First-principles data

FeCuBr2I2 in P1, +2% biaxial strain in the (001) plane by r²SCAN → atomic volume 34 Å3/atom
SnHgCuAuTe4 in I-4 by rMS-RPBEl (remark: doubtful: it includes the strain energy of another functional's geometry) → ΔHf -0.1 eV atom⁻¹
RbUO3Cl in P21/m, +2% uniaxial strain along [100] by SOGGA11-X → calculated minimum direct band gap 6.244 eV
C4Br2F6Te in C2/c by rVV10 → atomic volume 18 Å3/atom